Computed values

We ran PBE on In$_{3}$AlP$_{2}$As$_{2}$ (Pm, #6) and found that its energy of mixing from In2PAs and Al2PAs in the Pmn21 structure is 8.036 meV/atom.